First-principles data

* uncovered (111) face of rhodium, surface Rh atom (bonded to 9 Rh, and to I and Ti of the adsorbate; 0.1 Å above the adsorbate-free surface's top heavy atom; one of 4 alike) beside intact adsorbed TiI4, surface concentration Γ = 1.01 nm⁻²: PBEsol ΔSCF on r2SCAN+rVV10 geometries (remark: its lab check passed, but had no case like this; partly dissociated, with a bond stretched by over 18%; at best metastable, as a reacted form is lower) core-level Rh 3d5/2 binding energy (from the Fermi level, calibrated to one measured line) 306.89 eV, core-level Rh 3d5/2 binding-energy shift (relative to the substrate's own line) -0.33 eV